Cu$_{2}$GaInO$_{4}$ (#164)
functional: PBE
ΔH$_{f}$: -1.19 eV/atom

O$_{9}$Pb$_{3}$Ti$_{2}$Zr (#65), pressure: 2 GPa
functional: MACE-MPA-0 (machine-learned potential)
average volume per atom: 13.2 Å³/atom

cubic Cl$_{2}$Sr, -1% (001) biaxial strain
functional: PBEsol
remark: without LO-TO splitting
highest phonon wavenumber at q = 0 (without LO–TO splitting): 188 cm-1

Pb$_{4}$S$_{4}$SeZn (#8), keeping the Pb$_{4}$CdS$_{4}$Se lattice
functional: HSE06@PBE
calculated lowest direct band-gap energy E$_{dir}$: 1.479 eV

CoGe$_{4}$Ni$_{2}$Pd (#6)
functional: optB86b-vdW
calculated band gap: 0.00 eV

AlAs$_{6}$GaIn$_{4}$ (#21)
functional: PET-OMAD-S (machine-learned potential)
average volume per atom: 26.3 Å³/atom

AlCo$_{2}$ (#164)
functional: r2SCAN
calculated band gap: 0.00 eV

BrFe$_{2}$P (#166), pressure: 9 GPa
functional: revTPSS
average volume per atom: 13.7 Å³/atom

Ru, ε$_{biax}$ = -2.4% in the (10-10) plane, all other strains zero
functional: EAM (force field)
remark: without LO-TO splitting
highest phonon wavenumber at q = 0 (without LO–TO splitting): 291 cm-1

N$_{5}$Sc$_{3}$Y$_{2}$ (#12), +1% (100) biaxial strain
functional: r2SCAN
total energy per atom referenced to zero strain: 3.186 meV atom⁻¹
⟨σ$_{∥}$⟩ (tension positive): 4.151 GPa

Bi2AlFeO6 (Cm), on the lattice of Bi2RuFeO6
functional: PBE
magnetization M: 0.48 μB/atom

CrN$_{3}$TiZr (#156)
functional: PBE
theoretical density: 6.359 g/cc
mean nearest-neighbor separation: 2.141 angstrom
lattice constant a: 3.099 angstrom
c-axis length: 7.317 angstrom
mean bond length between the Ti site and its 6 nearest neighbours: 2.149 angstrom

BrClPt (#9)
functional: PBE
calculated band gap: 0.72 eV

CGeSnTa (#25)
functional: r²SCAN+rVV10
DOS near E$_{F}$ (about ±0.2 eV): 0.508 states/eV per atom
mean carrier speed at the Fermi energy: 5.032 10⁵ m/s

O$_{5}$SnW (#9), pressure: 4 GPa
functional: HSE06@PBE
calculated band gap: 3.40 eV

S$_{8}$SnTi$_{2}$Zr, 2D sheet
functional: PBEsol+SOC
E$_{vac}$ − E$_{CBM}$: 5.85 eV

InSe (F-43m)
functional: optB88-vdW
DOS near E$_{F}$ (about ±0.2 eV): 0.593 states/eV per atom
mean carrier speed at the Fermi energy: 4.788 10⁵ m/s

fluorite H$_{2}$Hf (#225)
functional: PBEsol
DOS near E$_{F}$ (about ±0.2 eV): 0.401 states/eV per atom
mean carrier speed at the Fermi energy: 2.859 10⁵ m/s

LuO$_{6}$Sc$_{2}$Y (#123)
functional: PBE
m$_{e}$*: 0.55 m0

ClSbSi (#156)
functional: MACE-MPA-0 (machine-learned potential)
remark: doubtful: it includes the strain energy of another functional's geometry
ΔH$_{f}$: 0.00 eV/atom

monoclinic Cd4SSeTe2 (Pm)
functional: MACE-MPA-0 (machine-learned potential)
remark: without LO-TO splitting
highest phonon wavenumber at q = 0 (without LO–TO splitting): 231 cm-1

In$_{2}$PSb (#160)
functional: PBE+D3(BJ)
remark: doubtful: it includes the strain energy of another functional's geometry
ΔH$_{f}$: -0.08 eV/atom

C$_{5}$Si$_{3}$Sn$_{2}$ (#8), ε_[010] = -2.4%, uniaxial
functional: MACE-MPA-0 (machine-learned potential)
total energy per atom referenced to zero strain: 6.547 meV atom⁻¹
uniaxial stress (tension positive): -7.012 GPa

Cd$_{3}$MgS$_{6}$Zn$_{2}$ (#156)
functional: GLLB-SC
calculated band gap: 2.78 eV

GaInO$_{3}$ (#161), ε$_{biax}$ = +1.6% in the (11-20) plane, all other strains zero
functional: r2SCAN
total energy per atom referenced to zero strain: 6.480 meV atom⁻¹
⟨σ$_{∥}$⟩ (tension positive): 6.013 GPa

TlNaPb2I6 (P4/mmm)
functional: PBEsol
lattice constant a: 6.194 angstrom
c-axis length: 12.46 angstrom
theoretical density: 4.875 g/cc
mean nearest-neighbor separation: 3.340 angstrom

CuAu-ordered AlGaN$_{2}$, ε_[001] = +1.5%, uniaxial
functional: LDA
remark: doubtful
uniaxial stress (tension positive): 2.579 GPa

GeSb$_{2}$Te$_{4}$, 2D sheet
functional: PBEsol
lattice constant a: 4.183 angstrom
mean nearest-neighbor separation: 2.945 angstrom
geometric thickness (center to center of the outermost atoms): 10.92 angstrom

TaMoSeSTe2 (P3m1)
functional: LDA (VWN)
DOS near E$_{F}$ (about ±0.2 eV): 0.591 states/eV per atom

HgNa$_{2}$ (#140)
functional: PBE
theoretical density: 4.497 g/cc
mean nearest-neighbor separation: 3.209 angstrom
lattice constant a: 7.605 angstrom
c-axis length: 6.297 angstrom
mean bond length between the Hg site and its 10 nearest neighbours: 3.221 angstrom

Al$_{2}$InN$_{5}$Sc$_{2}$ (#139), ε = +2% along [001], all other strain components zero
functional: PBEsol
calculated lowest direct band-gap energy E$_{dir}$: 0.735 eV

La2O2Te (I4/mmm)
functional: PBE
remark: without LO-TO splitting
highest phonon wavenumber at q = 0 (without LO–TO splitting): 405 cm-1